Simulation summary

When orthorhombic Cd$_2$MgSe$_3$ [Cmc2$_1$, no. 36] (carriers: holes) is calculated with HSE06 with spin-orbit coupling where it matters, at 300 K, the valence-band DOS effective mass m$_d$* from HSE06 is 1.19 mₑ.
When tetragonal Th$_2$N$_2$Te [I4/mmm, no. 139] is calculated with HSE06 with spin-orbit coupling where it matters, at 300 K, the valence-band DOS effective mass m$_d$* from HSE06 is 0.41 mₑ.
When CaMg2AsP [P2/c] (carriers: holes) is calculated with HSE06 with spin-orbit coupling where it matters, at 300 K, the valence-band DOS effective mass m$_d$* from HSE06 is 0.52 mₑ.
We ran HSE06 with spin-orbit coupling where it matters, at 300 K on In3PS3 [Pmn21] and found that its valence-band DOS effective mass m$_d$* from HSE06 is 2.51 mₑ.